| Crystal | Symmetry | System | Functional | Remark | E$_{form}$ [eV] |
|---|---|---|---|---|---|
| rhombohedral AsBiBrNa | R3m, #160 | neutral As vacancy (V$_\text{As}$), pure-element reservoirs, 28-atom supercell | SevenNet-0 (machine-learned potential) | doubtful: it includes the strain energy of another functional's geometry | 0.8 |
| rhombohedral CGeSi$_{2}$ | R3m, #160 | neutral Ge vacancy (V$_\text{Ge}$), pure-element reservoirs, 28-atom supercell | DFT-PBEsol | doubtful: it includes the strain energy of another functional's geometry | -2.4 |
| 2H-Se$_{2}$Ta | - | neutral O at an interstitial site (O$_\text{i}$), Ta-rich limit, 24-atom supercell | rev-vdW-DF2 | doubtful: it includes the strain energy of another functional's geometry | -1.5 |
| monoclinic ordered Ge$_{0.7}$Si$_{0.3}$ | Cm, #8 | neutral Si vacancy (V$_\text{Si}$) (site 3 of 3), Si-rich limit, 30-atom supercell | SCAN | doubtful: it includes the strain energy of another functional's geometry | 3.1 |
| trigonal Pb$_{6}$SSe$_{3}$Te$_{2}$ | P3m1, #156 | neutral Cu at an interstitial site (Cu$_\text{i}$), pure-element reservoirs, 48-atom supercell | DFT-r2SCAN | doubtful | 1.1 |
| rhombohedral Ba$_{2}$BrCuO$_{2}$ | R$\bar{3}$m, #166 | neutral O vacancy (V$_\text{O}$), pure-element reservoirs, 24-atom supercell | SevenNet-0 (machine-learned potential) | - | 4.9 |
| monoclinic Cd$_{3}$Hg$_{2}$S$_{4}$Se | Cm, #8 | neutral interstitial S (S$_\text{i}$), pure-element reservoirs, 30-atom supercell | PBE+D4 | doubtful: it includes the strain energy of another functional's geometry | 1.0 |
| orthorhombic Ga$_{2}$InPSb$_{2}$ | Imm2, #44 | neutral Ga vacancy (V$_\text{Ga}$) (next to 2 P and 2 Sb), pure-element reservoirs, 30-atom supercell | DFT-PBEsol | - | 2.2 |
| monoclinic Se$_{2}$SnTe$_{2}$Ti | Pm, #6 | neutral Sn-on-Ti antisite (Sn$_\text{Ti}$), pure-element reservoirs, 24-atom supercell | DFT (LDA) | doubtful: it includes the strain energy of another functional's geometry | 2.0 |
| cubic GePb | F$\bar{4}$3m, #216 | neutral Ge vacancy (V$_\text{Ge}$), Pb-rich limit, 32-atom supercell | DFT-PBE | - | 1.2 |
| trigonal GaIn$_{4}$N$_{8}$Sc$_{3}$ | P3m1, #156 | neutral In-on-Sc antisite (In$_\text{Sc}$) (site 2 of 3), pure-element reservoirs, 48-atom supercell | DFT-r2SCAN | - | 3.8 |
| CsRbTeSe4 | Cm | neutral Te-on-Se antisite (site 1 of 2), 28-atom cell, from the pure elements | DFT-PBE | doubtful: it includes the strain energy of another functional's geometry | 0.3 |
| NbSnS4 | P2/m | neutral S interstitial, 24-atom cell, from the pure elements | SevenNet-0 (machine-learned potential) | doubtful: it includes the strain energy of another functional's geometry | 1.8 |
| orthorhombic PtS$_{3}$SeSn | Ima2, #46 | neutral interstitial Sn (Sn$_\text{i}$), pure-element reservoirs, 24-atom supercell | revTPSS | doubtful: it includes the strain energy of another functional's geometry | 0.3 |
| rhombohedral CrFe$_{2}$NiTi$_{4}$ | R3m, #160 | neutral Cr-on-Ni antisite (Cr$_\text{Ni}$), pure-element reservoirs, 32-atom supercell | DFT-PBE | - | 0.9 |
| cubic AlAuFeMn | F$\bar{4}$3m, #216 | neutral Au-on-Mn antisite (Au$_\text{Mn}$), pure-element reservoirs, 32-atom supercell | SevenNet-0 (machine-learned potential) | - | 0.4 |